Relaxed structures from a DFT study of interstitial H in amorphous In-Mg-Zn oxide (In:Mg:Zn = 3:1:2)

They can include metastable forms and reference structures, such as a clean host or a free molecule. Learned potentials proposed many of the starting structures, and made any amorphous part.

A periodic cell (HIn36Mg12O90Zn24, charge +1), relaxed in r2SCAN:
163
Lattice="12.7688 0 0 0 12.7688 0 0 0 12.7688" pbc="T T T"
O 11.581 3.284 0.016
Zn 0.335 4.69 0.117
O 0.091 6.743 0.076
Zn 2.548 2.683 0.186
In 3.9 5.688 0.248
O 3.571 9.346 0.262
In 12.367 10.347 0.279
Mg 3.689 11.263 0.321
O 4.525 2.184 0.374
In 1.841 8.092 0.354
O 8.314 2.601 0.515
O 2.244 4.502 0.606
O 6.931 9.639 0.654
In 6.451 3.614 0.838
O 5.452 12.018 0.825
O 8.103 12.445 0.813
O 0.997 1.817 1.068
O 10.341 5.26 1.362
O 10.92 11.313 1.405
In 11.267 7.186 1.488
In 5.173 8.538 1.583
Zn 8.503 5.896 1.665
O 9.12 7.723 1.68
O 0.631 9.211 1.711
Zn 1.228 12.724 1.652
O 5.107 4.88 1.844
O 3.134 7.144 1.831
Zn 11.013 3.491 1.903
In 4.641 0.889 2.023
O 3.01 12.161 1.96
In 8.271 1.296 2.168
In 6.98 11.09 2.195
O 6.322 2.132 2.516
O 12.75 4.259 2.467
O 7.684 4.737 2.941
In 1.001 2.563 3.037
Zn 3.969 4.02 3.034
O 10.014 2.307 3.146
O 5.243 10.089 3.077
Zn 10.452 10.892 3.187
O 6.365 7.631 3.275
O 8.63 10.156 3.25
O 0.284 0.564 3.448
O 3.038 2.491 3.387
Zn 6.106 5.727 3.434
O 11.959 7.113 3.442
Zn 8.296 8.26 3.417
Zn 0.656 9.744 3.537
O 7.593 12.587 3.531
Mg 3.766 11.282 3.66
In 2.682 6.788 3.775
O 4.539 0.302 4.069
In 12.329 5.207 4.237
In 8.776 3.75 4.378
O 4.317 5.482 4.361
O 11.73 9.942 4.456
O 1.993 10.78 4.461
In 11.361 1.14 4.663
O 3.476 8.404 4.714
Zn 11.062 8.144 4.841
In 6.372 0.776 4.873
In 5.529 8.749 4.932
Zn 8.3 11.219 4.924
O 10.158 12.137 4.854
Zn 1.274 12.497 4.925
O 0.029 3.011 5.056
O 1.381 5.864 5.104
O 9.164 7.793 5.072
Mg 3.587 1.879 5.197
O 10.497 4.76 5.198
O 7.765 2.22 5.329
O 7.106 9.785 5.724
O 7.726 4.907 5.914
O 4.556 10.771 6.052
O 2.559 0.473 6.189
O 10.298 1.951 6.239
O 1.033 8.667 6.202
In 2.793 9.728 6.202
O 3.192 3.599 6.286
In 11.386 11.073 6.303
O 12.588 12.745 6.271
O 5.175 1.731 6.407
In 9.347 6.193 6.404
O 7.405 12.364 6.385
Mg 1.296 3.479 6.547
In 3.932 5.57 6.462
In 6.593 3.318 6.721
O 11.359 7.276 6.656
O 5.184 7.392 6.727
In 11.181 3.61 6.932
Zn 8.355 9.006 6.937
H 0.471 9.241 6.852
Zn 4.184 12.586 6.907
In 0.653 6.769 7.027
In 8.849 0.838 7.127
Mg 6.331 10.917 7.241
O 0.106 4.782 7.444
O 9.905 10.12 7.359
Mg 1.194 0.364 7.675
O 5.434 4.738 7.74
O 8.215 7.284 7.845
O 2.641 6.615 7.857
O 12.569 9.987 7.87
Zn 11.113 8.651 8.025
O 1.623 2.21 8.062
Zn 3.532 2.747 8.075
Mg 6.434 6.47 8.075
O 7.649 2.247 8.238
O 9.901 4.973 8.185
Zn 4.07 7.988 8.314
O 5.237 12.172 8.445
O 3.077 9.654 8.511
O 7.478 10.043 8.585
O 9.723 12.7 8.813
O 11.648 2.927 8.895
Zn 6.357 0.921 9.003
Zn 8.48 3.818 9.181
O 1.627 12.035 9.223
O 0.167 6.931 9.318
Mg 9.19 10.742 9.292
O 4.926 2.233 9.426
In 11.752 5 9.431
In 1.168 10.068 9.417
O 3.102 4.268 9.482
O 5.357 7.4 9.639
O 7.279 5.292 9.695
In 9.039 6.8 9.712
Zn 4.146 11.114 9.704
In 5.183 4.31 9.823
O 10.388 8.474 9.771
In 2.041 5.982 9.91
Zn 6.707 8.914 9.874
In 10.756 1.35 9.974
In 1.135 2.781 9.966
O 9.256 2.861 10.632
O 12.733 1.198 10.691
O 0.583 4.611 10.777
O 5.431 10.069 10.833
O 10.497 5.834 10.933
O 6.68 0.559 10.986
Mg 1.6 0.028 11.05
In 11.888 7.703 11.087
O 7.826 7.769 11.114
O 2.517 1.833 11.216
In 4.543 1.196 11.28
O 0.606 9.307 11.308
O 3.539 12.103 11.313
Zn 4.491 8.374 11.423
O 8.761 10.696 11.406
O 2.874 7.04 11.496
Mg 6.675 6.191 11.589
Zn 8.363 1.38 11.751
O 5.343 4.596 11.825
O 10.296 0.68 11.925
In 6.736 11.38 11.967
In 9.689 4.194 12.258
Mg 12.17 1.336 12.581
In 8.744 8.86 12.64
O 10.907 8.736 12.703
O 0.578 12.12 12.676
O 7.85 5.168 12.757
O 5.409 7.201 12.767
Mg 9.717 11.851 12.76

A periodic cell (HIn36Mg12O90Zn24, charge +1), relaxed in HSE06:
163
Lattice="12.7688 0 0 0 12.7688 0 0 0 12.7688" pbc="T T T"
O 11.577 3.278 -0.001
O 5.405 7.193 0.019
Zn 0.333 4.693 0.076
O 0.091 6.753 0.062
Zn 2.518 2.671 0.176
In 3.903 5.676 0.258
O 3.579 9.329 0.285
In 12.369 10.331 0.256
Mg 3.703 11.248 0.31
O 4.477 2.149 0.367
In 1.856 8.069 0.384
O 8.31 2.609 0.518
O 2.238 4.503 0.558
O 6.953 9.641 0.663
In 6.464 3.631 0.838
O 5.465 11.995 0.826
O 8.107 12.449 0.824
O 0.975 1.815 1.081
O 10.352 5.256 1.324
O 10.912 11.267 1.378
In 11.258 7.172 1.464
In 5.197 8.552 1.58
Zn 1.243 12.728 1.634
Zn 8.521 5.886 1.66
O 9.124 7.722 1.676
O 0.656 9.232 1.687
O 3.114 7.109 1.85
Zn 11.01 3.485 1.888
O 5.104 4.863 1.853
O 3.023 12.16 1.939
In 4.669 0.864 1.995
In 8.268 1.305 2.165
In 6.995 11.09 2.197
O 6.321 2.134 2.466
O 12.73 4.227 2.5
O 7.695 4.756 2.958
O 9.997 2.307 3.144
In 0.984 2.548 3.054
Zn 3.976 4.011 3.054
O 5.254 10.094 3.072
Zn 10.455 10.885 3.175
O 6.36 7.642 3.281
O 8.626 10.16 3.257
O 2.995 2.528 3.446
Zn 6.104 5.737 3.432
O 11.925 7.094 3.412
Zn 8.306 8.26 3.423
O 0.274 0.567 3.462
Zn 0.662 9.76 3.519
O 7.582 12.598 3.521
Mg 3.775 11.294 3.638
In 2.715 6.783 3.802
O 4.547 0.317 4.041
In 12.322 5.213 4.233
In 8.78 3.755 4.38
O 4.324 5.474 4.39
O 11.741 9.928 4.45
O 2.006 10.788 4.451
In 11.361 1.132 4.681
O 3.498 8.411 4.71
Zn 11.07 8.126 4.835
O 10.181 12.125 4.837
In 6.371 0.779 4.864
In 5.539 8.762 4.932
Zn 8.304 11.232 4.921
Zn 1.281 12.504 4.932
O 0.013 2.994 5.09
O 1.36 5.885 5.082
O 9.17 7.782 5.083
Mg 3.581 1.899 5.223
O 10.504 4.755 5.196
O 7.752 2.232 5.308
O 7.107 9.786 5.732
O 7.751 4.892 5.923
O 4.558 10.779 6.056
O 2.562 0.487 6.197
O 10.294 1.937 6.249
O 1.07 8.662 6.226
In 2.807 9.736 6.182
O 3.193 3.616 6.332
In 11.394 11.058 6.286
O 12.589 12.725 6.277
O 5.191 1.737 6.377
In 9.354 6.186 6.408
O 7.413 12.377 6.373
In 3.96 5.567 6.496
Mg 1.295 3.48 6.552
In 6.597 3.319 6.71
O 11.378 7.274 6.655
O 5.184 7.392 6.734
In 11.194 3.594 6.918
H 0.497 9.232 6.856
Zn 4.199 12.599 6.897
In 0.664 6.76 7.022
Zn 8.356 9.006 6.952
In 8.831 0.856 7.133
Mg 6.34 10.93 7.236
O 0.099 4.781 7.436
O 9.911 10.136 7.361
Mg 1.194 0.375 7.67
O 5.47 4.738 7.747
O 2.639 6.603 7.856
O 8.23 7.272 7.857
O 12.575 9.984 7.852
Zn 11.116 8.66 8.02
O 1.604 2.223 8.079
Zn 3.492 2.812 8.149
Mg 6.439 6.485 8.09
O 7.637 2.258 8.23
O 9.915 4.953 8.159
Zn 4.058 7.988 8.315
O 5.245 12.181 8.443
O 3.07 9.665 8.508
O 7.474 10.049 8.584
O 9.679 12.727 8.823
O 11.633 2.923 8.902
Zn 6.347 0.935 9.029
Zn 8.497 3.829 9.167
O 1.605 12.05 9.218
O 0.181 6.909 9.323
Mg 9.165 10.781 9.274
In 11.752 5.009 9.402
In 1.161 10.091 9.394
O 4.923 2.249 9.456
O 3.174 4.324 9.508
O 5.358 7.426 9.643
O 7.286 5.297 9.711
In 9.039 6.808 9.728
Zn 4.163 11.114 9.705
In 5.231 4.317 9.841
O 10.406 8.436 9.764
In 2.044 5.971 9.922
Zn 6.71 8.928 9.892
In 10.72 1.353 9.983
In 1.04 2.735 9.966
O 9.24 2.86 10.631
O 12.683 1.155 10.69
O 0.583 4.589 10.736
O 10.494 5.811 10.905
O 5.434 10.077 10.858
Mg 1.579 0.015 11.049
O 6.655 0.557 11.007
In 11.905 7.705 11.073
O 7.837 7.774 11.127
O 2.471 1.831 11.189
In 4.5 1.199 11.273
O 0.58 9.33 11.266
O 3.526 12.102 11.311
Zn 4.491 8.361 11.434
O 8.753 10.698 11.407
O 2.865 7.033 11.511
Mg 6.687 6.199 11.615
Zn 8.344 1.383 11.764
O 5.362 4.593 11.847
O 10.274 0.681 11.929
In 6.741 11.384 11.974
In 9.693 4.191 12.24
Mg 12.153 1.323 12.581
In 8.756 8.865 12.643
O 10.909 8.715 12.69
O 0.562 12.112 12.676
O 7.863 5.163 12.756
Mg 9.711 11.851 12.759

A periodic cell (In36Mg12O90Zn24), relaxed in r2SCAN:
162
Lattice="12.7688 0 0 0 12.7688 0 0 0 12.7688" pbc="T T T"
O 7.823 5.213 0.004
Zn 0.306 4.711 0.059
O 0.067 6.76 0.062
O 5.367 7.229 0.057
Zn 2.508 2.693 0.158
In 3.858 5.71 0.303
O 3.546 9.359 0.334
In 12.378 10.356 0.3
Mg 3.662 11.285 0.323
O 4.465 2.186 0.378
In 1.83 8.069 0.449
O 8.277 2.645 0.518
O 2.196 4.514 0.552
O 6.917 9.674 0.653
O 5.426 12.059 0.795
O 8.086 12.483 0.807
In 6.417 3.658 0.889
O 0.984 1.819 1.069
O 10.31 5.269 1.354
O 10.908 11.338 1.383
In 11.254 7.195 1.474
Zn 8.479 5.926 1.682
O 9.117 7.744 1.688
In 5.153 8.575 1.652
Zn 1.215 12.723 1.672
O 0.583 9.186 1.751
Zn 10.983 3.487 1.875
O 5.037 4.879 1.896
O 3.028 7.104 1.944
In 4.608 0.906 2.042
O 3.001 12.166 1.985
In 8.262 1.33 2.166
In 6.986 11.138 2.19
O 6.306 2.132 2.513
O 12.71 4.221 2.456
O 7.621 4.762 2.928
In 0.988 2.559 3.044
O 9.988 2.329 3.143
O 5.303 10.168 3.081
Zn 3.844 4.155 3.158
O 8.63 10.187 3.236
Zn 10.468 10.902 3.165
O 6.385 7.67 3.287
O 3.019 2.535 3.428
O 11.908 7.057 3.428
Zn 8.298 8.298 3.42
O 0.268 0.579 3.454
Zn 6.047 5.78 3.451
O 7.617 12.622 3.542
Zn 0.679 9.485 3.685
Mg 3.759 11.25 3.709
In 2.525 6.956 3.964
O 4.533 0.302 4.089
In 12.28 5.163 4.218
In 8.736 3.78 4.358
O 4.268 5.605 4.406
O 11.677 9.894 4.401
O 1.949 10.804 4.478
O 3.641 8.553 4.586
In 11.352 1.132 4.708
Zn 11.027 8.113 4.816
In 6.376 0.792 4.882
Zn 8.345 11.265 4.924
O 10.202 12.108 4.858
Zn 1.282 12.525 4.92
In 5.602 8.813 4.986
O 12.737 2.984 5.093
O 1.38 5.545 5.116
O 9.131 7.802 5.086
Mg 3.6 1.898 5.229
O 10.456 4.75 5.203
O 7.772 2.246 5.333
O 1.195 8.245 5.302
O 7.175 9.84 5.769
O 7.679 4.944 5.887
In 2.629 9.632 6.141
O 4.494 10.715 6.099
O 2.555 0.511 6.199
In 11.52 10.971 6.242
O 10.306 1.929 6.305
O 3.256 3.628 6.312
O 12.59 12.728 6.277
O 5.2 1.737 6.412
Mg 1.329 3.7 6.437
In 9.318 6.193 6.41
O 7.415 12.391 6.401
In 3.966 5.609 6.504
O 11.329 7.279 6.631
In 6.579 3.34 6.716
O 5.211 7.43 6.76
In 11.22 3.604 6.926
In 0.63 6.89 6.859
Zn 4.136 12.509 6.883
Zn 8.448 9.066 6.975
In 8.841 0.848 7.187
Mg 6.341 10.944 7.264
O 0.071 4.886 7.446
O 10.038 10.149 7.425
O 0.13 9.701 7.544
Mg 1.174 0.451 7.649
O 5.471 4.78 7.767
O 2.584 6.75 7.763
O 8.224 7.326 7.856
O 1.567 2.323 8.011
Zn 11.25 8.652 8.03
Zn 3.477 2.806 8.111
Mg 6.444 6.513 8.109
O 9.878 4.977 8.164
O 7.624 2.283 8.253
Zn 4.09 8.064 8.3
O 5.216 12.191 8.445
O 3.06 9.692 8.474
O 7.512 10.074 8.606
O 11.634 2.981 8.929
O 9.682 12.729 8.891
Zn 6.302 0.968 8.986
Zn 8.466 3.868 9.173
O 1.489 12.064 9.188
O 0.147 7.023 9.308
In 1.128 10.067 9.323
Mg 9.232 10.744 9.329
O 4.882 2.281 9.443
O 3.127 4.408 9.424
In 11.744 5.093 9.377
O 7.278 5.347 9.727
In 9.033 6.87 9.728
O 5.339 7.446 9.658
O 10.406 8.542 9.745
Zn 4.13 11.123 9.696
In 5.18 4.357 9.848
In 1.041 2.81 9.933
In 2.014 6.074 9.874
Zn 6.691 8.958 9.886
In 10.717 1.405 10.004
O 9.209 2.9 10.638
O 12.69 1.219 10.705
O 0.574 4.671 10.726
O 5.398 10.089 10.848
O 10.485 5.881 10.915
Mg 1.548 0.037 11.025
O 6.641 0.588 10.978
O 7.812 7.817 11.133
In 11.892 7.76 11.087
O 2.473 1.867 11.159
In 4.5 1.21 11.283
O 0.554 9.39 11.252
O 3.485 12.112 11.291
O 8.755 10.725 11.419
O 2.841 7.086 11.518
Zn 4.454 8.403 11.471
Mg 6.646 6.242 11.621
Zn 8.314 1.42 11.758
O 5.316 4.637 11.858
O 10.264 0.739 11.958
In 6.719 11.411 11.967
In 9.657 4.239 12.248
Mg 12.154 1.357 12.597
O 10.893 8.758 12.708
In 8.734 8.901 12.667
O 0.573 12.138 12.688
O 11.561 3.316 12.751
Mg 9.706 11.89 12.756

A periodic cell (HIn36Mg12O90Zn24, charge -1), relaxed in r2SCAN:
163
Lattice="12.7688 0 0 0 12.7688 0 0 0 12.7688" pbc="T T T"
Zn 0.345 4.701 0.002
Zn 2.519 2.678 0.147
O 0.024 6.683 0.067
In 3.85 5.695 0.283
In 1.813 8.089 0.343
O 3.558 9.376 0.296
In 12.394 10.341 0.276
Mg 3.737 11.29 0.333
O 4.481 2.185 0.408
O 8.272 2.61 0.52
O 2.201 4.474 0.602
O 6.96 9.668 0.734
In 6.422 3.648 0.877
O 5.475 12.077 0.895
O 8.151 12.431 0.867
O 0.989 1.8 1.046
O 10.306 5.215 1.307
In 11.248 7.167 1.45
O 10.969 11.369 1.384
Zn 8.488 5.902 1.643
In 5.157 8.557 1.56
Zn 1.181 12.704 1.612
O 9.11 7.718 1.704
O 0.51 9.101 1.716
Zn 11.027 3.442 1.803
O 5.025 4.844 1.89
O 3.035 7.115 1.862
O 2.978 12.188 1.928
In 4.599 0.925 2.099
In 8.245 1.31 2.179
In 6.938 11.111 2.263
O 12.714 4.174 2.459
O 6.305 2.141 2.57
O 7.627 4.722 2.876
In 1.045 2.542 3.024
O 10.013 2.313 3.115
O 5.238 10.094 3.096
Zn 10.396 10.926 3.119
Zn 3.914 4.067 3.215
O 6.393 7.632 3.263
O 8.595 10.179 3.322
Zn 6.058 5.742 3.423
O 11.671 6.96 3.437
Zn 8.302 8.266 3.419
O 0.305 0.567 3.459
O 3.077 2.435 3.459
Mg 3.676 11.22 3.528
Zn 0.595 9.478 3.566
O 7.572 12.623 3.573
In 2.529 6.876 3.853
O 4.55 0.173 4.118
In 12.276 5.14 4.205
In 8.761 3.775 4.31
O 4.285 5.575 4.394
O 11.618 9.917 4.361
O 1.93 10.769 4.378
O 3.597 8.478 4.61
In 11.364 1.184 4.658
Zn 11.011 8.126 4.828
O 10.139 12.185 4.784
In 6.369 0.82 4.93
O 1.042 8.074 4.93
Zn 1.309 12.487 4.928
In 5.576 8.65 4.987
Zn 8.245 11.263 4.96
O 12.749 2.956 5.072
O 1.397 5.469 5.073
O 10.459 4.725 5.215
O 9.08 7.891 5.155
Mg 3.622 1.75 5.316
O 7.908 2.213 5.371
O 7.697 4.982 5.778
O 6.984 9.878 5.833
In 2.326 9.448 5.991
In 11.365 11.052 6.119
O 2.589 0.36 6.266
O 5.281 1.905 6.336
O 3.258 3.627 6.291
O 12.607 12.642 6.272
O 10.457 1.842 6.403
Mg 1.338 3.741 6.386
In 9.327 6.21 6.403
In 3.971 5.624 6.515
O 7.397 12.385 6.45
O 11.332 7.312 6.636
In 6.644 3.417 6.681
O 5.246 7.384 6.719
In 0.642 6.934 6.782
In 11.232 3.614 6.938
Zn 8.424 9.08 6.941
O 4.053 10.146 6.98
In 8.827 0.903 7.159
O 0.078 4.924 7.417
O 0.677 9.274 7.419
O 10.144 10.079 7.402
Mg 6.335 10.966 7.412
Zn 3.536 12.001 7.527
Mg 1.121 0.485 7.638
O 2.599 6.87 7.668
O 5.515 4.816 7.757
O 8.224 7.327 7.841
O 1.555 2.344 7.957
Zn 3.485 2.824 8.073
O 9.877 4.968 8.138
Mg 6.419 6.583 8.137
Zn 11.446 8.69 8.063
Zn 4.132 8.385 8.186
O 7.618 2.314 8.253
O 7.62 10.073 8.618
O 5.199 12.164 8.552
O 9.69 12.723 8.839
Zn 6.268 0.986 8.945
O 11.661 3.019 8.953
O 1.954 12.03 8.964
Zn 8.456 3.9 9.178
O 3.145 4.476 9.314
O 0.121 7.045 9.327
O 4.87 2.304 9.421
In 11.765 5.135 9.364
In 1.197 10.03 9.411
Mg 9.357 10.704 9.355
H 12.246 10.572 9.525
O 5.379 7.571 9.577
O 7.28 5.375 9.735
In 9.047 6.906 9.708
O 10.44 8.539 9.717
O 3.162 9.378 9.664
In 5.181 4.383 9.815
In 2.041 6.153 9.782
In 10.74 1.386 9.935
In 1.049 2.837 9.887
Zn 6.748 9.004 9.939
Zn 4.228 11.058 9.952
O 12.758 1.117 10.535
O 9.239 2.908 10.607
O 0.623 4.693 10.678
Mg 1.656 0.033 10.929
O 10.477 5.877 10.892
O 6.67 0.649 10.995
O 5.603 10.155 11.006
O 2.485 1.909 11.122
In 11.896 7.762 11.116
O 7.853 7.811 11.154
In 4.543 1.279 11.286
Zn 4.307 8.429 11.287
O 8.826 10.736 11.444
O 3.538 12.203 11.391
O 2.831 6.954 11.529
O 0.681 9.214 11.53
Mg 6.652 6.25 11.608
Zn 8.354 1.463 11.709
O 5.312 4.602 11.834
O 10.304 0.747 11.9
In 6.824 11.493 12.047
In 9.685 4.242 12.211
Mg 12.222 1.313 12.485
O 0.564 12.149 12.599
O 11.607 3.281 12.677
O 7.82 5.183 12.743
O 5.342 7.231 12.74
O 10.862 8.748 12.714
In 8.735 8.91 12.686
Mg 9.768 11.913 12.751

A periodic cell (HIn36Mg12O90Zn24, charge -1), relaxed in HSE06:
163
Lattice="12.7688 0 0 0 12.7688 0 0 0 12.7688" pbc="T T T"
Zn 2.494 2.666 0.14
O 0.012 6.687 0.064
In 3.843 5.697 0.291
O 3.575 9.365 0.31
In 12.392 10.332 0.272
Mg 3.752 11.279 0.327
O 4.444 2.159 0.4
In 1.817 8.094 0.353
O 8.26 2.622 0.52
O 2.197 4.471 0.56
O 6.987 9.677 0.74
In 6.418 3.662 0.866
O 5.486 12.068 0.89
O 8.152 12.447 0.868
O 0.967 1.799 1.057
O 10.304 5.209 1.282
In 11.229 7.145 1.435
O 10.951 11.334 1.363
In 5.192 8.583 1.546
Zn 8.492 5.889 1.642
Zn 1.197 12.709 1.593
O 9.107 7.713 1.703
O 0.553 9.148 1.705
Zn 11.024 3.439 1.794
O 5.021 4.836 1.89
O 2.986 7.08 1.864
O 2.99 12.191 1.91
In 4.619 0.91 2.077
In 8.234 1.327 2.174
In 6.943 11.119 2.26
O 6.299 2.15 2.522
O 12.695 4.146 2.495
O 7.634 4.744 2.909
In 1.032 2.53 3.037
O 9.992 2.318 3.114
O 5.243 10.104 3.079
Zn 10.395 10.922 3.114
Zn 3.911 4.067 3.224
O 6.389 7.649 3.273
O 8.586 10.189 3.325
Zn 6.043 5.759 3.41
O 11.672 6.959 3.413
Zn 8.308 8.272 3.426
O 0.288 0.577 3.475
O 3.04 2.46 3.496
Mg 3.684 11.232 3.511
Zn 0.597 9.482 3.565
O 7.552 12.639 3.56
In 2.54 6.877 3.861
O 4.556 0.189 4.092
In 12.275 5.153 4.205
In 8.765 3.786 4.326
O 4.28 5.573 4.409
O 11.618 9.92 4.368
O 1.945 10.775 4.373
O 3.611 8.472 4.613
In 11.356 1.198 4.658
Zn 11.03 8.115 4.829
O 10.145 12.2 4.763
In 6.362 0.83 4.923
O 1.057 8.071 4.916
Zn 8.23 11.28 4.947
Zn 1.303 12.484 4.935
In 5.578 8.647 5
O 12.735 2.95 5.104
O 1.383 5.478 5.067
O 10.469 4.731 5.211
O 9.095 7.883 5.166
Mg 3.609 1.77 5.33
O 7.896 2.223 5.355
O 7.733 4.968 5.813
O 6.981 9.878 5.84
In 2.33 9.445 5.968
In 11.338 11.072 6.099
O 2.593 0.363 6.265
O 5.286 1.937 6.29
O 3.25 3.647 6.328
O 12.606 12.622 6.285
O 10.441 1.851 6.392
Mg 1.336 3.753 6.386
In 9.346 6.209 6.413
O 7.401 12.402 6.437
In 3.989 5.624 6.533
O 11.358 7.316 6.64
In 6.645 3.422 6.677
O 5.26 7.376 6.718
In 0.663 6.935 6.783
In 11.249 3.606 6.925
Zn 8.427 9.07 6.951
O 4.026 10.131 6.986
In 8.813 0.929 7.15
O 0.074 4.925 7.417
O 0.731 9.223 7.422
O 10.159 10.092 7.403
Mg 6.362 10.982 7.414
Zn 3.533 11.989 7.522
Mg 1.129 0.482 7.632
O 2.607 6.845 7.67
O 5.533 4.814 7.764
O 8.242 7.314 7.857
O 1.545 2.342 7.974
Zn 3.453 2.876 8.125
O 9.898 4.955 8.12
Mg 6.429 6.585 8.144
Zn 11.465 8.707 8.065
O 7.608 2.32 8.244
Zn 4.133 8.379 8.188
O 5.204 12.161 8.542
O 7.627 10.076 8.617
O 9.666 12.746 8.829
O 11.642 3.008 8.95
Zn 6.259 0.994 8.974
O 1.943 12.017 8.96
Zn 8.477 3.907 9.166
O 3.201 4.515 9.34
In 11.769 5.133 9.348
Mg 9.341 10.742 9.338
O 0.141 7.018 9.357
In 1.223 10.012 9.395
O 4.868 2.315 9.45
H 12.26 10.492 9.489
O 5.396 7.586 9.576
O 7.285 5.372 9.747
In 9.054 6.913 9.725
O 10.463 8.506 9.718
O 3.176 9.382 9.68
In 5.218 4.386 9.83
In 2.043 6.132 9.799
In 10.714 1.386 9.938
In 0.986 2.792 9.889
Zn 6.756 9.013 9.954
Zn 4.245 11.06 9.961
O 12.721 1.083 10.528
O 9.228 2.905 10.607
O 0.622 4.66 10.649
Mg 1.638 0.015 10.927
O 10.472 5.85 10.87
O 6.651 0.648 11.009
O 5.618 10.17 11.02
O 2.447 1.893 11.108
In 11.914 7.763 11.115
O 7.866 7.813 11.166
In 4.508 1.276 11.285
Zn 4.3 8.421 11.286
O 8.824 10.741 11.444
O 3.528 12.2 11.393
O 2.824 6.953 11.539
O 0.68 9.213 11.539
Mg 6.658 6.258 11.626
Zn 8.342 1.468 11.72
O 5.319 4.606 11.849
O 10.289 0.743 11.895
In 6.832 11.501 12.052
In 9.682 4.241 12.197
Mg 12.209 1.302 12.48
O 0.544 12.145 12.598
O 11.596 3.275 12.667
Zn 0.344 4.707 12.737
O 7.824 5.179 12.744
O 10.862 8.729 12.713
In 8.75 8.914 12.688
O 5.341 7.227 12.759
Mg 9.76 11.916 12.751

A periodic cell (HIn36Mg12O90Zn24, charge +1), relaxed in r2SCAN:
163
Lattice="12.7688 0 0 0 12.7688 0 0 0 12.7688" pbc="T T T"
O 0.072 6.739 0.009
Zn 2.506 2.683 0.131
In 12.365 10.352 0.207
In 3.868 5.685 0.271
O 3.512 9.385 0.297
Mg 3.721 11.304 0.327
O 4.452 2.191 0.418
In 1.838 8.066 0.358
O 8.285 2.644 0.535
O 2.2 4.49 0.568
O 6.964 9.653 0.778
In 6.464 3.701 0.903
O 5.46 12.072 0.913
O 8.133 12.434 0.883
O 0.972 1.803 1.027
O 10.384 5.293 1.337
In 11.312 7.236 1.408
O 10.959 11.349 1.359
In 5.144 8.555 1.565
Zn 1.177 12.707 1.611
Zn 8.55 5.954 1.657
O 9.209 7.77 1.746
O 0.425 9.045 1.661
Zn 11.046 3.476 1.798
O 5.037 4.871 1.896
O 3.054 7.115 1.868
O 2.972 12.198 1.932
In 4.601 0.941 2.106
In 8.238 1.318 2.177
In 6.909 11.113 2.287
O 12.744 4.183 2.471
O 6.306 2.171 2.582
O 7.649 4.751 2.84
In 1.077 2.531 2.996
O 10.028 2.332 3.097
O 5.206 10.074 3.121
Zn 10.362 10.938 3.085
Zn 3.978 4.029 3.21
O 6.371 7.631 3.27
O 8.576 10.182 3.347
O 0.319 0.565 3.446
Zn 8.248 8.284 3.402
O 3.093 2.429 3.471
Zn 6.083 5.737 3.463
O 11.816 6.979 3.495
Zn 0.625 9.636 3.474
Mg 3.683 11.251 3.529
O 7.565 12.631 3.573
H 12.657 7.428 3.84
In 2.586 6.809 3.855
O 4.554 0.182 4.13
In 8.734 3.759 4.28
In 12.282 4.983 4.275
O 11.621 9.911 4.311
O 4.309 5.532 4.426
O 1.935 10.778 4.377
In 11.358 1.187 4.617
O 3.561 8.413 4.678
O 10.146 12.192 4.724
O 0.965 8.068 4.786
In 6.377 0.826 4.938
Zn 10.883 8.236 4.888
Zn 1.32 12.514 4.926
In 5.55 8.654 4.995
Zn 8.24 11.274 4.963
O 12.766 2.93 5.071
O 1.383 5.481 5.093
O 9.034 7.84 5.129
O 10.437 4.7 5.201
Mg 3.633 1.762 5.341
O 7.926 2.208 5.381
O 7.665 4.978 5.73
O 6.961 9.878 5.845
In 2.258 9.408 5.972
In 11.351 11.081 6.074
O 2.587 0.36 6.289
O 3.253 3.612 6.327
O 12.616 12.635 6.251
O 10.48 1.792 6.398
O 5.294 1.885 6.363
Mg 1.336 3.671 6.435
In 9.296 6.169 6.387
O 7.428 12.383 6.451
In 3.984 5.603 6.554
O 11.343 7.283 6.571
In 6.656 3.404 6.685
O 5.267 7.376 6.736
In 0.631 6.856 6.763
Zn 8.394 9.075 6.942
In 11.186 3.573 6.96
O 3.956 10.125 6.97
In 8.843 0.895 7.183
O 10.142 10.067 7.335
O 0.049 4.871 7.397
Mg 6.394 10.987 7.428
Zn 3.61 12.001 7.421
O 0.601 9.332 7.465
O 2.574 6.907 7.624
Mg 1.101 0.438 7.658
O 5.557 4.811 7.765
O 8.259 7.323 7.832
O 1.557 2.298 7.993
Zn 11.394 8.642 7.986
Zn 3.476 2.822 8.12
O 9.875 4.946 8.115
Mg 6.453 6.572 8.144
Zn 4.206 8.368 8.164
O 7.636 2.307 8.265
O 5.196 12.16 8.525
O 7.625 10.054 8.629
O 9.714 12.688 8.852
Zn 6.26 1.004 8.955
O 11.643 2.998 8.971
O 1.747 11.934 9.03
Zn 8.456 3.902 9.188
O 3.2 4.535 9.271
In 11.761 5.114 9.349
O 0.124 7.027 9.27
O 4.872 2.317 9.444
In 1.374 9.908 9.366
Mg 9.331 10.689 9.381
O 5.434 7.535 9.598
O 7.322 5.395 9.746
In 9.052 6.942 9.712
O 10.461 8.628 9.672
O 3.32 9.345 9.672
In 5.217 4.398 9.825
In 2.045 6.144 9.775
In 0.996 2.794 9.905
In 10.707 1.38 9.965
Zn 6.754 9 9.966
Zn 4.309 11.074 9.961
O 12.718 1.092 10.572
O 9.24 2.933 10.625
O 0.631 4.687 10.649
Mg 1.629 0.003 10.945
O 10.502 5.92 10.865
O 6.664 0.658 11
In 11.889 7.763 11.046
O 5.637 10.16 11.043
O 2.465 1.895 11.111
O 7.89 7.836 11.175
In 4.531 1.289 11.301
Zn 4.338 8.415 11.287
O 0.555 9.362 11.256
O 3.54 12.198 11.364
O 2.811 6.979 11.521
O 8.832 10.749 11.462
Mg 6.674 6.278 11.608
Zn 8.327 1.504 11.718
O 5.356 4.614 11.846
O 10.281 0.783 11.939
In 6.83 11.516 12.075
In 9.698 4.28 12.217
Mg 12.196 1.338 12.504
O 0.579 12.126 12.612
O 11.611 3.332 12.669
Zn 0.362 4.723 12.724
O 5.332 7.248 12.728
O 10.882 8.755 12.652
In 8.748 8.941 12.712
O 7.872 5.245 12.758
Mg 9.748 11.942 12.762
